Calculated properties

Ag₂LiPS₄ (I4̄2m), Cl_S | DD-RSH-CAM | trap level Et − Ev (+/0): 1.56 eV | trap depth Ec − Et (+/0): 1.82 eV | trap level Et − Ev (0/−): 1.59 eV | trap depth Ec − Et (0/−): 1.79 eV